DFT results

| formula | symmetry | method | remark | result |
|---|---|---|---|---|
| Zn4Y3LaCa4 | Cm | LDA | - | average DOS within approximately ±0.4 eV of the Fermi level 0.993 states/eV per atom |
| Ca4Cu2SbAsBi2 | Cm | r2SCAN+SOC | doubtful: it includes the strain energy of another functional's geometry | E_f -0.77 eV atom⁻¹ |